bare Si0.5Ge0.5(100) in the p(2×2) buckled-dimer reconstruction, Si atom (in ClH2Si; bonded to 2 H and Cl, and to Ge of the surface) of reacted SiH2Cl2 (split into ClH2Si (on Ge) and Cl (on Si)), at a coverage of 0.82/nm² by HSE06 ΔSCF on r2SCAN+rVV10 geometries (remark: its lab check passed, but had no case like this; one random arrangement of the alloy; other products may be lower) -> core-level Si 2p3/2 binding energy (from the vacuum level of the adsorbate-free surface, calibrated to one measured line) 105.96 eV, core-level Si 2p3/2 binding-energy shift (relative to the substrate's own line) 1.74 eV